{"formula": "Co3PdFe", "sg": "Cmcm", "xc": "DFT-HSE06", "theoretical bandgap energy [eV]": 0.00}
{"formula": "Ag2S3", "sg": "Fdd2", "xc": "HISS", "theoretical bandgap energy [eV]": 2.44}
{"formula": "calcium hafnium sulfide (CaHfS3)", "sg": "Pnma", "case": "(100)-oriented surface, slab thickness = 10.4 Å", "xc": "DFT-r2SCAN", "theoretical bandgap energy [eV]": 2.12}
{"formula": "(11-20) CrAuTe2 surface", "sg": "R-3m", "case": "slab thickness = 5.9 Å", "xc": "DFT-r2SCAN", "theoretical bandgap energy [eV]": 0.00}
{"formula": "Mn2CrSi", "sg": "P4/mmm", "xc": "DFT-HSE06", "theoretical bandgap energy [eV]": 0.00}
{"formula": "(010) Y6CSe3S2 surface", "sg": "C2/m", "case": "slab thickness = 5.8 Å", "xc": "DFT-HSE06", "theoretical bandgap energy [eV]": 0.00}
{"formula": "Mo2WTaGe4Si4", "sg": "Imm2", "xc": "DFT-HSE06", "theoretical bandgap energy [eV]": 0.00}
{"formula": "HgMgSe2", "sg": "Pmn2_1", "xc": "RS-DDH", "theoretical bandgap energy [eV]": 1.21}
{"formula": "RbCrSe2", "sg": "P-3m1", "case": "(11-20) surface, 3.8 Å film", "xc": "PBEsol+DMFT", "theoretical bandgap energy [eV]": 0.00}
{"formula": "MgNa2Cl2Br2", "sg": "Cmmm", "xc": "PBEsol+D3(BJ)", "theoretical bandgap energy [eV]": 4.46}
{"formula": "CaIrNiP2", "sg": "I-4m2", "xc": "DFT-HSE06", "theoretical bandgap energy [eV]": 0.00}
{"formula": "(10-10) AlMo4Nb2Ti surface", "sg": "R-3m", "case": "slab thickness = 3.9 Å", "xc": "DFT-PBEsol", "theoretical bandgap energy [eV]": 0.00}
{"formula": "(001) MnNb2Ta2 surface", "sg": "I4/mmm", "case": "slab thickness = 8.1 Å", "xc": "vdW-DF-cx", "theoretical bandgap energy [eV]": 0.00}
{"formula": "Ru2Mo4NbTi", "sg": "R-3m", "xc": "DFT-r2SCAN", "theoretical bandgap energy [eV]": 0.00}
{"formula": "(100) GaBaLiP2 surface", "sg": "C2/m", "case": "slab thickness = 10.8 Å", "xc": "DFT-HSE06", "theoretical bandgap energy [eV]": 1.21}
{"formula": "GaRuO4", "case": "(001)-cut slab, approximately 8 Å in thickness, {101}-oriented in the parent tetragonal frame, sulfur in place of the outermost oxygen", "xc": "DFT-HSE06", "theoretical bandgap energy [eV]": 0.00}